When As on Se's site in RbScSe2 in R-3m is calculated with r2SCAN+rVV10, against HSE06's band edges, the depth of the defect's deepest level from the nearer band edge is 0.75 eV and the EA − EV of the dopant is 0.75 eV. When a H interstitial defect (H_i) in HgCd2Te3 in Cc is calculated with a hydrogen-like model (on r2SCAN+rVV10's band mass) (remark: a hydrogen-like estimate), the depth of the defect's deepest level from the nearer band edge is 0.01 eV and the depth of the donor charge transition level from the CBM is 0.01 eV. When a H interstitial defect (H_i) in TbBi3S6 in P21/m is calculated with r2SCAN+rVV10, against HSE06's band edges (remark: 4f levels left out), the depth of the defect's deepest level from the nearer band edge is 0.48 eV, the depth of the donor charge transition level from the CBM is 0.48 eV and the acceptor CTL w.r.t. VBM is 1.31 eV. When interstitial Mg in Lu3Ga5O12 in Ia-3d is calculated with r2SCAN, against HSE06's band edges, the depth of the defect's deepest level from the nearer band edge is 1.13 eV.